First-principles data

Formula & Functional & Lattice thermal conductivity along a at 300 K by the Boltzmann equation in HSE06 [W/(m K)] & Lattice thermal conductivity along b at 300 K by the Boltzmann equation in HSE06 [W/(m K)] & Lattice thermal conductivity along c at 300 K by the Boltzmann equation in HSE06 [W/(m K)] & Free path beyond which half of the heat is carried at 300 K by the Boltzmann equation in HSE06 [nm] & Mean lattice thermal conductivity with one isotope of each element at 300 K by the Boltzmann equation in HSE06 [W/(m K)] & Share of the heat-carrying phonons' scattering that is by four-phonon collisions at 300 K by the Boltzmann equation in HSE06 [%] \\
\hline
baddeleyite-type TaON & hybrid DFT (HSE06) & 24.96 & 26.04 & 25.13 & 73.6 & 25.52 & 2.4 \\